| Crystal | Symmetry | System | Functional | Calculated bandgap [eV] |
|---|---|---|---|---|
| monoclinic Li₁₀Hf₂MoN₈ | P2₁/m | - | DD-r2SCANH with spin-orbit coupling | 3.32 |
| cubic GaGe₄Si₃ | P4̄3m | treated as non-magnetic | r²SCAN | 0.00 |
| ZnIn2GeO6 | R3 | - | HSE | 3.06 |
| hexagonal Hf₃Ir₃GeSi₂ | P6̄2m | - | r²SCAN | 0.00 |